{"formula": "GeO₈TiZr₂", "sg": "I4̄", "xc": "DFT-r2SCAN", "remark": "without LO-TO splitting", "highest Γ-point phonon frequency [cm^-1]": 789}
{"formula": "Y2ScSi6", "sg": "P6/mmm", "xc": "DFT-PBEsol", "E_f [eV atom⁻¹]": -0.55}
{"formula": "AgB₂KO₄", "sg": "Cm", "xc": "MACE-MPA-0 (machine-learned potential)", "bulk modulus K [GPa]": 38}
{"formula": "CuI₂Li₄N", "sg": "Immm", "xc": "PET-MAD-S 1.6 (machine-learned potential)", "volume per atom [Å³/atom]": 20.0}
{"formula": "CuAl2-type NiTa₂", "sg": "I4/mcm", "case": "(001) biaxial strain, ε = -1.5%", "xc": "DFT-r2SCAN", "lowest optical-branch frequency at the BZ center (negative for an imaginary mode) [cm^-1]": 83.79}
{"formula": "Nb₄Ta₃", "sg": "I4/mmm", "case": "(110) biaxial strain, ε = -0.75%", "xc": "DFT-r2SCAN", "N(E) within ~0.2 eV of EF [states/eV per atom]": 1.417, "E_strain [meV/atom]": 1.570, "⟨σ∥⟩ (tension positive) [GPa]": -1.871}
{"formula": "Ag₂Ca₄CoCuN₂", "sg": "I4/mmm", "xc": "BEEF-vdW", "E_f [eV atom⁻¹]": -0.43}
{"formula": "Hf₂NZn", "sg": "P6₃/mmc", "xc": "DFT (LDA)", "N(E) within ~0.2 eV of EF [states/eV per atom]": 0.406}
{"formula": "TiOs2Si", "sg": "Fm-3m", "xc": "DFT-PBEsol", "E_f [eV atom⁻¹]": -0.65}
{"formula": "BiNa₃S₄", "sg": "I4̄3m", "case": "with the lattice vectors of Na₃SbS₄", "xc": "DFT-HSE06", "theoretical lowest direct bandgap [eV]": 1.975}
{"formula": "HfZr2Zn3", "sg": "P4/mmm", "xc": "HISS", "N(E) within ~0.2 eV of EF [states/eV per atom]": 0.194}
{"formula": "RuCuAl2", "sg": "Cmme", "xc": "PET-OMat-S (machine-learned potential)", "volume per atom [Å³/atom]": 13.5}